Computed values

crystal  case  functional  remark  minimum Y–O bond length [angstrom]  longest Y–O bond length [angstrom]  Y–Cl(ads) bond length [angstrom]
hydroxylated cubic bixbyite Y₂O₃(111) (3.1 bridging OH/nm²)  surface Y atom (bonded to 6 O, and to Cl of the adsorbate; 1.5 Å below the adsorbate-free surface's top heavy atom; one of 4 alike) beside reacted HfCl4 (split into Cl3Hf (on O and Y) and Cl (on Y)), adsorption density 0.52 nm⁻²  r²SCAN+rVV10  other products may be lower  2.23  2.51  3.04